Computed values

Crystal  Symmetry  Case  Theory  Remark  Result
MnIr<sub>4</sub>  C2/m, No. 12  pressurized to 8 GPa  PBEsol  -  cell parameter a 4.627 angstrom; b 2.669 angstrom; lattice parameter c 10.88 angstrom; crystal density 20.57 g/cm^3; ⟨d<sub>NN</sub>⟩ 2.599 angstrom
HfZrSeS5  Pm  -  r2SCAN+rVV10  doubtful: it includes the strain energy of another functional's geometry  E<sub>f</sub> -1.46 eV per atom
Au7Mn2  P-31m  -  TM  not the ground state  average DOS within approximately ±0.2 eV of the Fermi level 0.416 states/eV per atom; spin polarization P close to the Fermi level -32.75 %; largest atomic spin magnetic moment 4.004 μ_B
1T-ZrTe2  P-3m1  -2% uniaxial strain along [11-20]  LDA  -  average DOS within approximately ±0.2 eV of the Fermi level 0.326 states/eV per atom; ⟨v<sub>F</sub>⟩ 4.620 10⁵ m/s